Simulation summary

Formula; Case; Method; Remark; Energy referenced to the polar Pca21 structure [meV per formula unit]
tetragonal (P42/nmc) HfO2 with Al on 6.25% of the cation sites, Sc on 6.25% of the cation sites and compensating vacancies on 3.12% of the O sites; stress-free, one quasi-random Hf28Al2Sc2O62 cell; r2SCAN meta-GGA; "the same calculation in r2SCAN+rVV10 missed its lab check; the tetragonal cell is distorted, and is tetragonal only on average"; -20.9